{"formula": "GaB3N3P", "sg": "Amm2", "xc": "RPA@r²SCAN", "heat of formation [eV per atom]": -0.33}
{"formula": "VRh2", "sg": "I4/mmm, tetragonal", "xc": "TM", "heat of formation [eV per atom]": -0.29}
{"formula": "PbGa2", "sg": "I4/mmm, tetragonal", "xc": "r2SCAN meta-GGA", "crystal density [g cm⁻³]": 8.379, "mean nearest-neighbour distance [angstrom]": 2.950, "Pb-site bond length averaged over the 12 nearest neighbours [angstrom]": 3.352}
{"formula": "Sn4Cd3PbSe2Te6", "sg": "Pm, monoclinic", "xc": "r2SCAN meta-GGA", "remark": "doubtful: it includes the strain energy of another functional's geometry", "heat of formation [eV per atom]": -0.37}